Formula	Symmetry	System	Theory	Remark	Result
tetragonal Cd2GeSiP4	I-4	-	DD-r²SCANH with spin-orbit coupling	-	offset of the lowest direct gap above the band gap computed with DD-r²SCANH 0.03 eV
ScHfN	R3m	-	r2SCAN meta-GGA	the magnetic order is undecided	site magnetic moment (max.) 0.12 Bohr magnetons; μ0M 0.03 T; absolute spin polarisation at the Fermi level 42 %
V2Si4O13	P1	-	r2SCAN meta-GGA	-	heat of formation -2.79 eV/atom
NiAs-type RhTe	-	-	r2SCAN meta-GGA	-	theoretical density 9.58 g cm⁻³; decomposition energy (negative if stable) 54 meV atom⁻¹; cohesive energy (E_coh) 4.20 eV/atom; electronic DOS g(EF) 0.58 per eV per atom
hexagonal Ni2Zr3Si3	P-62m	(30-32) surface plane, without spin polarization	r2SCAN meta-GGA	-	specific surface energy 1.78 J/m2
tetragonal AlReW4Si4	P4/nmm	-	r2SCAN meta-GGA	-	magnetic moment per atom 0.00 μ_B/atom
Hg5Cd31Te28Se8	P-4m2	-	HSE06 hybrid DFT	-	calculated energy gap 1.04 eV
B3AsP2	Cc	(021) surface	r²SCAN+rVV10	-	specific surface energy 2.12 J/m2
monoclinic Al8Sb2Te9	P21	-	the study of doping limits (r²SCAN, against HSE06's band edges)	-	p-type pinning energy relative to the VBM 0.80 eV; CBM energy minus n-type Fermi-level pinning energy 0.37 eV; doping limit (lesser of n-type and p-type) 0.37 eV
cubic TiCd2O4	Fd-3m	N-on-O substitution (NO)	r²SCAN, against HSE06's band edges	-	donor ionisation energy (EC − ED) 2.78 eV; energy depth of the deepest N-related level 1.75 eV; acceptor energy level EA measured from the top of the valence band 1.75 eV
rhombohedral MgSrTe2	R-3m	-	r2SCAN meta-GGA	-	theoretical density 4.80 g cm⁻³; decomposition energy (negative if stable) 76 meV atom⁻¹; cohesive energy (E_coh) 3.49 eV/atom
rhombohedral Pt3Ca2O8	R-3m	-	r2SCAN meta-GGA	-	magnetic moment per atom 0.00 μ_B/atom
tetragonal Zn4PS2Br	I-42m	-	the study of doping limits (r²SCAN, against HSE06's band edges)	-	p-type pinning energy relative to the VBM 1.10 eV; CBM energy minus n-type Fermi-level pinning energy 1.08 eV; doping limit (lesser of n-type and p-type) 1.08 eV
orthorhombic ScAsS	Pnma	-	r²SCANh	-	magnetic moment per atom 0.00 μ_B/atom
rhombohedral Ba2P	R-3m	(0001) surface plane	RPBE	-	adsorption energy of intact N2 (RPBE) -0.51 eV
LaTaC2	Pnma	-	r2SCAN meta-GGA	-	magnetic moment per atom 0.00 μ_B/atom